DFT results

Si vacancy near the SiO<sub>2</sub>/4H-SiC(1-100) interface, on the 4H-SiC side, 2.1 Å from interface 2, site with 4 C nearest neighbors by HSE06 hybrid DFT (remark: one site in one model; a metastable level; this method missed its lab check) => vertical -1 → -2 trap level referenced to the VBM of 4H-SiC 3.03 eV, Franck-Condon shift in the final state of the -1 → -2 charge transition 0.38 eV, vertical -2 → -1 trap level referenced to the VBM of 4H-SiC 2.27 eV, Franck-Condon shift in the final state of the -2 → -1 charge transition 0.39 eV, ΔQ between the relaxed geometries of charge states -1 and -2 1.0 amu^½ Å